Crystal, Symmetry, Method, Remark, Formation energy [eV/atom]
trigonal scandium indium aluminum nitride Sc3InAl2N6, "P3m1, No. 156", PET-OMAD-S (machine-learned potential), -, -1.40
orthorhombic gallium aluminum telluride GaAlTe2, "Pnma, No. 62", LDA, doubtful: it includes the strain energy of another functional's geometry, -0.24
Rb2NaHgF6, Fm-3m, PBEsol, -, -2.14
orthorhombic Li2CdSnTe2Se2, "Fmm2, No. 42", PBEsol, -, -0.62
trigonal TiPt3S6Te2, "P3m1, No. 156", PBEsol, doubtful: it includes the strain energy of another functional's geometry, -0.23
orthorhombic cobalt platinum boride CoPtB2, "Amm2, No. 38", RPA@PBEsol, doubtful: it includes the strain energy of another functional's geometry, -0.04
ScMo2Si2, P4/mbm, LDA, -, -0.55
monoclinic intermetallic HfMnAu4, "C2/m, No. 12", HSE06, -, -0.49